Computed values

supported Nb_3 cluster on a single layer of MoSe2, most stable structure located, not reacted with the substrate by PBEsol (remark: the same calculation in r2SCAN+rVV10 missed its lab check; rests on an intact structure that is metastable against reacting with the surface; the program warned about an electronic state) -> energy to detach one atom as an isolated adatom 3.50 eV
an O vacancy with added NH near the interface of orthorhombic Hf0.5Zr0.5O2(100) on amorphous SiO2, 0.3 Å into the orthorhombic Hf0.5Zr0.5O2 from interface 1 by HSE06 (remark: one site in one model; the passivant doesn't stay bonded at the defect; the defect moves or rebonds away from this site; includes a wider rearrangement of the stack; its depth differs with its charge; this method missed its lab check) -> transition level above valence band of orthorhombic Hf0.5Zr0.5O2 (+5/+4) 1.53 eV, transition level above valence band of orthorhombic Hf0.5Zr0.5O2 (+4/0) 1.84 eV
monoclinic zirconia (space group P2_1/c, #14), defect pair of a C dopant on an O site and a Ca dopant on a Zr site, charge -1, spin 1/2, on the O site with 3 Zr at a mean 2.09 Å, about C1 symmetry, nucleus: Ca with 6 O at 2.21 to 2.42 Å, part of the defect, 2.99 Å from the atom with the most spin by r2SCAN on HSE06 geometries (remark: the isotropic part lacks core polarization) -> isotropic ⁴³Ca hyperfine coupling a 0.87 MHz, axial ⁴³Ca hyperfine coupling b (A∥ = a + 2b) -0.06 MHz
2H-aluminum nitride, Sr dopant on an Al site, charge 0, spin 1/2, about Cs symmetry, nucleus: N with 4 Al at 1.85 to 1.90 Å, 2.73 Å from the atom with the most spin, mean of 2 alike by HSE06 -> isotropic ¹⁴N hyperfine coupling a 4.13 MHz, axial ¹⁴N hyperfine coupling b (A∥ = a + 2b) 3.10 MHz, quadrupole coupling eQVzz/h of ¹⁴N -0.15 MHz, field-gradient asymmetry η 0.67, net spin on the atom (in its Voronoi cell) 0.052 electrons, net s spin on the atom (in its PAW sphere) 0.002 electrons
amorphous indium zinc oxide with an atomic In:Zn ratio of 1:2, In atom (bonded to 5 O; 2.46 Å from the defect) at interstitial H (charge +1; as a hydroxyl; nearest metals Zn at 2.2 Å, In at 2.5 Å, In at 2.7 Å, Zn at 2.8 Å and Zn at 2.9 Å) by r2SCAN (remark: not checked against measurements; a learned potential made the glass; without the cell's charged background, about 0.2 eV higher per unit of positive charge; with the core hole its sign may differ) -> initial-state In 1s binding-energy shift (relative to its element's mean in the defect-free film) 0.12 eV, initial-state In 1s binding-energy shift (relative to the same atom without the defect) -0.04 eV
AlHCl2* → AlCl2* + H* on the Al-terminated NiAl(100) surface by rev-vdW-DF2 (remark: this method puts whole depositions too far uphill) -> reaction energy (each species adsorbed separately) 0.02 eV
gaseous MoH2Cl2 by ωB97X-D3(BJ) -> dipole moment 0.39 D
orthorhombic Pbcn (No. 60) HfO2 with Sr on 3.12% of the cation sublattice, compensating vacancies on 1.56% of the O sublattice and uncompensated vacancies on another 3.12% of the O sublattice, 0 GPa, Hf31SrO61 quasirandom supercell, single configuration by PBEsol (remark: not checked against measurements; an electronic state is unsure) -> energy relative to the polar Pca21 phase 96.0 meV per formula unit
rock salt Al0.75Sc0.25N with Ca on 2.08% of the cation sites and O on 2.08% of the anion sites, stress-free, one quasi-random Al35Sc12CaN47O cell by PBEsol (remark: not checked against measurements) -> lattice constant a 4.189 Å
WOF4 adsorbed on Si-terminated tetragonal WSi2(112) precovered with 14.5 Si per nm², 1.24 nm² cell by rev-vdW-DF2 (remark: an adsorbed state may be short-lived; the search may have missed a lower arrangement of the layer) -> shortest bond from adsorbate W to surface Si 3.05 Å, longest W-F bond length within the adsorbate 1.89 Å, W-O bond length within the adsorbate 1.70 Å
the reaction Ir(MeCp)(chd)* + O* → Ir(cyclo[CH2CHCHCHCHCH])(MeCp)* + OH* on Ir(100), chd: 1,3-cyclohexadiene by optB88-vdW//rev-vdW-DF2 (remark: the same calculation in rev-vdW-DF2 missed its lab check; an adsorbate's ring lies on the surface, and has nearly left its metal; DFT didn't follow the whole path) -> activation barrier from the separately adsorbed reactants 0.74 eV
reaction Co(Cp)* + H* → Co* + CpH* on Co/Si-terminated CoSi2(110) by RPBE//rev-vdW-DF2 (remark: the saddle is only one stage's, and another may be higher; DFT didn't follow the whole path) -> activation barrier from the separately adsorbed reactants 0.79 eV
reaction ZrI* + H* → Zr* + HI* on Si-terminated ZrSi2(021) (axes c < a < b) by rev-vdW-DF2 (remark: this method puts whole depositions too far uphill) -> reaction energy (each species adsorbed separately) 2.39 eV
HfZrO4 (space group Pc), La on Hf's site next to Ti on Hf's site, an ordered alloy, in its lowest form at each charge by HSE06 (remark: the pair may not be bound; the supercell may bias an open shell's anisotropy; not checked against measurements) -> change in formation energy at a hydrostatic volume change of -1.5% (charge -2, Fermi level at the valence band top) 293 meV, change in formation energy at a hydrostatic volume change of +1.5% (charge -2, Fermi level at the valence band top) -283 meV, change in formation energy at -2% biaxial strain in the (001) plane (charge -2, Fermi level at the valence band top) 411 meV, change in formation energy at +2% biaxial strain in the (001) plane (charge -2, Fermi level at the valence band top) -447 meV, change in formation energy at -1% strain under uniaxial stress along [100] (charge -2, Fermi level at the valence band top) 26 meV, change in formation energy at +1% strain under uniaxial stress along [100] (charge -2, Fermi level at the valence band top) -42 meV
GaAs(110) with OH on every surface Ga and H on every surface As, one per atom, reaction O-H* + Ti(NMe2)4 → O-Ti(NMe2)3* + HNMe2 (first ligand exchange), in-plane supercell area 1.35 nm² by RPBE//r2SCAN+rVV10 (remark: r2SCAN+rVV10 missed its lab check on barriers; the path ends above the lowest product, and the step's own rise may be far lower) -> overall barrier (largest rise from any state to a later one, desorption included) 1.20 eV
amorphous Ga-Zn oxide (Ga:Zn = 5:1), Ga atom (bonded to 4 O; 2.39 Å from the defect) at interstitial H (charge +1; as a hydroxyl; nearest metals Ga at 2.4 Å, Zn at 2.6 Å, Ga at 2.6 Å, Zn at 3.1 Å and Ga at 3.1 Å) by r2SCAN (remark: not checked against measurements; a learned potential made the glass; includes a lasting rearrangement of the glass; without the cell's charged background, about 0.2 eV higher per unit of positive charge; with the core hole its sign may differ) -> initial-state Ga 1s binding-energy shift (relative to its element's mean in the defect-free film) 0.44 eV, initial-state Ga 1s binding-energy shift (relative to the same atom without the defect) 0.21 eV